Computed values

HISS predicts that the (110) surface of lanthanum rhodium palladium germanide (La2RhPdGe4) (No. 38) (6.2 Å film) has a work function φ of 3.96 eV.
PBEsol predicts that a (10-11)-oriented slab of Co-Ni-Al compound CoNi2Al2 (about 9 Å thick (on the ordered crystal's own axes), with Cu for the outermost Al) has a work function φ of 4.72 eV.
HSE06 gives the (10-10) surface of Y-Zr-Zn compound Y2ZrZn3 (No. 164) (12.6 Å film) a work function φ of 3.09 eV.
PBEsol gives a (110)-oriented slab of Y-Au-Cu-In compound YAuCuIn (about 10 Å thick, with Pt for the outermost Au) a work function φ of 3.73 eV.
r²SCAN+SOC gives the (110) surface of Pd3CuZn (Cmcm) (7.9 Å film) a work function φ of 4.65 eV.
PBEsol predicts that the (100) surface of strontium palladium germanide (SrPd2Ge2) (No. 139) (4.4 Å film) has a work function φ of 3.74 eV.
SG4 predicts that the (10-10) surface of Y-Sc-Al compound YSc2Al6 (No. 191) (6.7 Å film) has a work function φ of 4.33 eV.
PBEsol predicts that the (11-20) surface of HfTi3As2P2 (No. 156) (3.6 Å film) has a work function φ of 4.77 eV.
r2SCAN gives the (11-20) surface of magnesium indium nitride (Mg2InN) (No. 194) (4.8 Å film) a work function φ of 4.09 eV.
rVV10 gives a Bi_Te center (site 1 of 3) in a sheet of Pt4S2Se3Te3 (1 in 6) (remark: doubtful) a work function φ of 4.71 eV.
PBEsol gives the (11-20) surface of Pb3SSe2 (No. 164) (6.4 Å film) (remark: doubtful) a work function φ of 4.33 eV.
r2SCAN gives the (101) surface of thorium germanide (Th2Ge) (No. 140) (9.3 Å film) a work function φ of 3.02 eV.
r2SCAN predicts that the (110) surface of Ta4Ru3Al (P4/mmm) (4.2 Å film) has a work function φ of 4.33 eV.
r²SCAN+D3(BJ)-ATM gives the (110) surface of Ti-Cu-Ga compound TiCu2Ga (No. 225) (6.3 Å film) a work function φ of 4.63 eV.
TM predicts that the (100) surface of Ti-Al compound TiAl6 (No. 12) (9.5 Å film) has a work function φ of 3.94 eV.
PBEsol predicts that the (001) surface of monoclinic NiCo2Se4 (10.5 Å film) has a work function φ of 5.13 eV.